| formula | space group | case | theory | formation energy [eV/atom] | expt. |
|---|---|---|---|---|---|
| Sr$_3$Sn$_4$As$_4$ | C2/m | - | r2SCAN+rVV10 | -0.76 | - |
| Ca$_4$Lu$_2$O$_7$ | P$\bar{1}$ | - | DFT-r2SCAN | -3.40 | - |
| Ag6Ta5TeF36 | Pm | - | DFT-r2SCAN | -2.80 | - |
| Hf$_8$Zr$_8$C$_{12}$F$_9$ | R3 | - | DFT-r2SCAN | -1.91 | - |
| TiO(SO4) | P4/n | - | r2SCAN+U+rVV10 | -2.23 | TiO(SO4) (phase not stated): formation enthalpy -1637 kJ/mol (298 K) |
| YGeBO$_5$ | C2/c | - | DFT-r2SCAN | -2.72 | - |
| Ba$_3$AcMnFeTi$_2$O$_{12}$ | I4$_1$/amd | - | DFT-r2SCAN | -3.04 | - |
| Sb$_3$AtI$_9$Br$_5$Cl$_{18}$ | P1 | - | rev-vdW-DF2 | -0.45 | - |
| SrMg$_2$Pt$_2$ | I4/mmm | - | DFT-r2SCAN | -0.85 | - |
| RaHfTe$_3$ | Cmcm | - | r2SCAN+rVV10 | -1.35 | - |
| CaOs$_2$B$_2$ | Fddd | - | DFT-r2SCAN | -0.30 | - |
| strontium hexaaluminate | P6$_3$/mmc | - | DFT-r2SCAN | -3.32 | - |
| Lu$_7$Zr$_8$N$_{16}$ | R$\bar{3}$m | - | DFT-r2SCAN | -1.96 | - |
| Hf$_2$ZrTiWC$_5$ | P6$_3$mc | - | DFT-r2SCAN | -0.83 | - |
| double perovskite NaLa$_2$TaO$_6$ | - | - | DFT-r2SCAN | -3.35 | - |
| BaPt4Al4 | P4/nmm | - | DFT-r2SCAN | -0.97 | - |
| TmMoO$_4$Cl | C2/m | - | DFT-r2SCAN | -2.76 | - |
| Mo$_2$GaN | Cmcm | - | DFT-r2SCAN | -0.21 | - |
| AgC$_{12}$As$_4$N$_{12}$F$_{31}$ | P1 | - | HSE06+D3 | -1.24 | - |
| sodium bismuth sulfide | C2/m | - | r2SCAN+rVV10 | -0.88 | - |
| InAlO$_3$ | P6$_3$/mmc | - | DFT-r2SCAN | -2.56 | - |
| HfRuIn | I4mm | - | DFT-r2SCAN | -0.47 | - |
| CaY$_2$ScAl$_3$HfO$_{12}$ | Ibca | - | DFT-r2SCAN | -3.64 | - |
| Sn$_2$Nb$_2$O$_7$ | C2/c | - | DFT-r2SCAN | -2.34 | - |
| Ta$_9$W$_{18}$C$_{18}$N$_9$H | Amm2 | no spin | DFT-r2SCAN | -0.52 | - |
| KMo2(PO4)3 | Pbcn | - | r2SCAN+U | -2.33 | - |
| Ti$_4$Ge$_7$TcF$_{32}$ | Pm | - | r2SCAN+U+rVV10 | -2.77 | - |
| Li$_3$In$_5$O$_9$ | Cm | - | DFT-r2SCAN | -1.86 | - |
| In2Se2S | P3m1 | - | r2SCAN+rVV10 | -0.68 | - |
| NaY6Zr2N9 | P-6m2 | - | DFT-r2SCAN | -1.78 | - |
| Rb$_5$Ca$_2$Y$_2$TaO$_{10}$ | C2/m | - | DFT-r2SCAN | -2.77 | - |
| TaVO4 | P2/c | - | r2SCAN+rVV10 | -2.98 | - |